{"compound": "yttrium zinc tantalum nitride (Y2Zn2TaN5)", "space_group": "C2/m", "method": "DFT-r2SCAN", "total magnetic moment per atom [μB/atom]": 0.00}
{"compound": "Cs2U2O7", "space_group": "C2/m", "method": "r2SCAN+U", "total magnetic moment per atom [μB/atom]": 0.00}